Within HSE06, As substituting for Se (site 1 of 3) in Hg2Zn6S5Se3 (R3m) (1 in 9) is found to have a substitution energy E_sub of 2.40 eV. A silicon dopant on a nitrogen site (SiN) (next to 3 In and 1 Sc) in Sc2In3AlN6 (P31m, trigonal) (1 in 18) was studied in r²SCAN, where its substitution energy E_sub equals 4.75 eV. A manganese dopant on a cobalt site (MnCo) in NbIrCo2 (P4/mmm, tetragonal) (1 in 16) was studied in PBEsol, where its substitution energy E_sub equals 0.28 eV. Within BLYP, a zirconium dopant on a vanadium site (Zr(V)) in Ta2VMoC2 (P3m1, trigonal) (1 in 4) (remark: doubtful: it includes the strain energy of another functional's geometry) is found to have a substitution energy E_sub of -0.03 eV. Within r²SCAN, a cobalt dopant on an iridium site (CoIr) (next to 12 Ir) in MoIr7 (Fm-3m, cubic) (1 in 28) is found to have a substitution energy E_sub of 0.14 eV. Within HSE06, a cobalt dopant on an iridium site (Co(Ir)) in Cu3Au-type VIr3 (1 in 24) is found to have a substitution energy E_sub of 1.35 eV. A boron dopant on a carbon site (BC) (site 1 of 3) in ZrTi5C6 (P-3m1, trigonal) (1 in 24) was studied in r²SCAN+rVV10, where its substitution energy E_sub equals 1.43 eV. Within LDA, a rhodium dopant on a cobalt site (RhCo) in TaCo3 (P6_3/mmc, hexagonal) (1 in 18) (remark: doubtful: it includes the strain energy of another functional's geometry) is found to have a substitution energy E_sub of -0.10 eV. S substituting for Se (6-fold site) in CsCuZrSe3 (Cmcm) (1 in 18) was studied in HSE06 (remark: doubtful: it includes the strain energy of another functional's geometry), where its substitution energy E_sub equals -0.23 eV. Within PET-OMAD-S (machine-learned potential), a niobium dopant on a tantalum site (NbTa) (site 2 of 4) in Ta4WTiC6 (P3m1, trigonal) (1 in 16) is found to have a substitution energy E_sub of 0.04 eV. In substituting for Ga in Mg2Zn3Ga4 (Fmmm) (1 in 16) was studied in HSE06, where its substitution energy E_sub equals 0.11 eV. A lead dopant on an yttrium site (PbY) in YB6 (Pm-3m, cubic) (1 in 8) was studied in LDA (remark: doubtful: it includes the strain energy of another functional's geometry), where its substitution energy E_sub equals 4.56 eV. A tin dopant on an indium site (SnIn) in Ba2RuInO6 (Fm-3m, cubic) (1 in 4) was studied in TM (remark: not the ground state; doubtful: it includes the strain energy of another functional's geometry), where its substitution energy E_sub equals -0.22 eV. An antimony dopant on a titanium site (SbTi) in Ti3AlC (C2/m, monoclinic) (1 in 21) was studied in SG4 (remark: doubtful: it includes the strain energy of another functional's geometry), where its substitution energy E_sub equals 3.65 eV. A tantalum dopant on a niobium site (TaNb) in NbTe5 (Cmcm, orthorhombic) (1 in 6) was studied in MACE-MPA-0 (machine-learned potential) (remark: doubtful: it includes the strain energy of another functional's geometry), where its substitution energy E_sub equals 0.34 eV. Au substituting for Zn in MgAgZn2 (I4/mmm) (1 in 16) was studied in PBEsol, where its substitution energy E_sub equals -0.91 eV. Within PET-OMat-S+D3(BJ) (machine-learned potential), a chlorine dopant on a sulfur site (ClS) (site 7 of 7) in MgZn6S7 (R3m, rhombohedral) (1 in 21) is found to have a substitution energy E_sub of 0.43 eV. A cadmium dopant on an arsenic site (CdAs) (site 2 of 2) in orpiment (As2S3) (1 in 16) was studied in rVV10, where its substitution energy E_sub equals 0.66 eV. A hafnium dopant on an aluminum site (HfAl) in Pt3Al (P4/mbm, tetragonal) (1 in 8) was studied in OFR2 (remark: doubtful: it includes the strain energy of another functional's geometry), where its substitution energy E_sub equals -1.39 eV. Within PBEsol, Zr substituting for Sc (8-fold site) in Sc3PtNi2 (P4/mmm) (1 in 12) (remark: doubtful) is found to have a substitution energy E_sub of 0.19 eV. Within MACE-MPA-0 (machine-learned potential), In substituting for Sn in Zr5ZnSn3 (P63/mcm) (1 in 12) is found to have a substitution energy E_sub of 0.86 eV. Li substituting for Al in Mn2CoAl (F-43m) (1 in 8) was studied in r²SCAN (remark: doubtful), where its substitution energy E_sub equals 1.72 eV. Within MACE-MPA-0 (machine-learned potential), a nickel dopant on an iron site (NiFe) (14-fold site) in ZrFe3Ge2 (P6_3/mmc, hexagonal) (1 in 18) is found to have a substitution energy E_sub of 0.00 eV. A zinc dopant on a copper site (ZnCu) in CuInSiTe4 (I-4, tetragonal) (1 in 5) was studied in r²SCAN (remark: doubtful), where its substitution energy E_sub equals 0.26 eV.